## BPO4 (100) (I-4) with a MoSi2 (101) (I4/mmm) overlayer
r2SCAN+rVV10 results
minimum atom–atom distance between film and substrate: 2.78 Å
interfacial dipole: 0.353 eV

## NaMgF3 (101) (Pnma) with an Ag (111) (Fm-3m) overlayer
r2SCAN+rVV10 results
minimum atom–atom distance between film and substrate: 2.57 Å
interfacial dipole: 0.664 eV

## CuAlO2 (01-12) (R-3m) with a Cu (100) (Fm-3m) overlayer
r2SCAN+rVV10 results
minimum atom–atom distance between film and substrate: 2.07 Å
interfacial dipole: 0.473 eV

## AlN (11-20) (P6_3mc) with a Ti2O (01-11) (P-3m1) overlayer, fit 2
r2SCAN+rVV10 results
minimum atom–atom distance between film and substrate: 1.83 Å
interfacial dipole: 0.275 eV

## BaZrO3 (100) (Pm-3m) with a Ru (10-10) (P6_3/mmc) overlayer
r2SCAN+rVV10 results
minimum atom–atom distance between film and substrate: 2.15 Å
interfacial dipole: 1.01 eV

## CaO (100) (Fm-3m) with a Nd (0001) (P6_3/mmc) overlayer
r2SCAN+rVV10 results
minimum atom–atom distance between film and substrate: 2.53 Å
interfacial dipole: 2.46 eV

## ZnCr2O4 (100) (Fd-3m) with a CaSe (100) (Fm-3m) overlayer
r2SCAN+rVV10 results
minimum atom–atom distance between film and substrate: 2.20 Å
interfacial dipole: -1.20 eV

## HgCdO2 (100) (C2/m) with a MoTe2 (001) (P2_1/m) overlayer
r2SCAN+rVV10 results
minimum atom–atom distance between film and substrate: 3.08 Å
interfacial dipole: -0.190 eV